According to r2SCAN+rVV10, Cs$_{2}$Se$_{3}$ (Cmc2$_{1}$, No. 36) has an electrons per atom (filled shells, Cs 5p) of 6.0, a band centre from the valence band top (filled shells, Cs 5p) of -8.32 eV, an electrons per atom (filled shells, Se 4p) of 4.6 and a band centre from the valence band top (filled shells, Se 4p) of -2.15 eV. According to DFT-r2SCAN, YRh$_{4}$CuSn$_{2}$ (R-3m, No. 166) has an interband ε2 (0.5 eV) of 44, an interband ε2 (0.75 eV) of 30, an interband ε2 (1 eV) of 23, an interband ε2 (1.25 eV) of 25, an interband ε2 (1.5 eV) of 17 and an interband ε2 (2 eV) of 19. At the DFT-HSE06 level, Ba3Ru2IrO9 (R-3m) shows a computed band gap of 0.00 eV. According to DFT-r2SCAN, Ba8AuSn2 (C2/m) has an electrons per atom (filled shells, Ba 5p) of 6.0, a band centre from the Fermi level (filled shells, Ba 5p) of -14.60 eV, an electrons per atom (filled shells, Au 5d) of 9.8, a band centre from the Fermi level (filled shells, Au 5d) of -4.37 eV, an electrons per atom (filled shells, Sn 5s) of 1.8 and a band centre from the Fermi level (filled shells, Sn 5s) of -6.75 eV. According to DFT-r2SCAN, La$_{2}$NiPdGe$_{4}$ (Amm2, No. 38) has a mean interband ε2 from 800 to 2500 nm of 26. According to DFT-r2SCAN, K$_{2}$Cr$_{2}$PuS$_{6}$ (C2/m, No. 12) has a site moments (Cr) of 2.77 μB and a site moments (Pu) of 4.24 μB. At the DFT-r2SCAN level, MgPd2Au (P4/mmm) shows an electrons per atom (filled shells, Pd 4d) of 9.5, a band centre from the Fermi level (filled shells, Pd 4d) of -2.33 eV, an electrons per atom (filled shells, Au 5d) of 9.8 and a band centre from the Fermi level (filled shells, Au 5d) of -4.32 eV. At the DFT-r2SCAN level, NiRh$_{4}$ (R-3m, No. 166) shows an elastic constant (C11) of 488 GPa, an elastic constant (C12) of 167 GPa, an elastic constant (C13) of 142 GPa, an elastic constant (C33) of 486 GPa, an elastic constant (C44) of 130 GPa and an elastic constant (C14) of -34.7 GPa. At the DFT-r2SCAN level, Y$_{2}$PdZn$_{7}$ (P-4m2, No. 115) shows a mean Bader basin volume (Y) of 16.6 Å³, a mean Bader basin volume (Pd) of 21.9 Å³ and a mean Bader basin volume (Zn) of 17.4 Å³. According to DFT-r2SCAN, Hf6Sb2As (P-62m) has a volume of 20.9 Å³/atom. At the DFT-r2SCAN level, UNTe (P4/nmm, No. 129) shows a plasma frequency of 1.49 eV, a rms Fermi velocity of 1.86 ×10⁵ m/s, a resistivity times mean free path of 43.0 ×10⁻¹⁶ Ω m², a lowest plasma frequency of 0.94 eV, a highest plasma frequency of 1.69 eV and a resistivity times mean free path along best axis of 32.9 ×10⁻¹⁶ Ω m². According to DFT-r2SCAN, Rb$_{2}$Si$_{2}$O$_{5}$ (C2/c, No. 15) has a volume of 17.5 Å³/atom. At the r2SCAN+rVV10 level, La$_{2}$PdAs$_{2}$ (P6$_{3}$/mmc, No. 194) shows an elastic constant (C11) of 154 GPa, an elastic constant (C12) of 75.4 GPa, an elastic constant (C13) of 56.6 GPa, an elastic constant (C33) of 124 GPa and an elastic constant (C44) of 48.3 GPa. According to r2SCAN+rVV10, Ba$_{2}$SnS$_{5}$ (P2$_{1}$/c, No. 14) has an energy above hull of 0.0 meV/atom, a cohesive energy of 4.43 eV/atom, a density of 4.27 g/cm³ and a formation energy with spin-orbit coupling of -1.514 eV/atom. According to r2SCAN+rVV10, C$_{15}$H$_{20}$Cl$_{2}$SiZr (P-1, No. 2) has an electron mass (at 23° from a) of 16 m_e, an electron mass (at 16° from [1−1−1]) of 30 m_e and an electron mass (at 17° from [01−1]) of 35 m_e. According to DFT-r2SCAN, RhPd5Sn2 (Pbam) has a states at the Fermi level of 0.74 per eV per atom.